Benchmark for GdCo9Si2 (I41/amd)

Net moment. Measurements give 0.15 μB (saturation moment per atom). Calculations give 0.455 μB/atom with r²SCAN.